Simulation summary

G₀W₀@HSE06, with spin-orbit coupling where it matters, averaged at 300 K, over all directions run on ordered RaHf0.5Ti0.5O3 in Fm-3m, start: HSE06, carriers: holes finished: avg. m_h* at the G0W0 level = 1.37 m_0
r²SCAN run on CaZn2Si2 in I4/mmm finished: net spin moment = 0.00 Bohr magnetons per atom
r²SCAN run on ordered Cd0.5Zn0.5As2 in Cc, (010) facet finished: surface energy per unit area = 0.68 J m⁻²
r²SCAN run on SrBi4Si3O13 in P63 finished: theoretical density = 6.90 g/cm^3, energy above the convex hull of competing phases = 7 meV per atom, cohesive energy = 5.24 eV atom⁻¹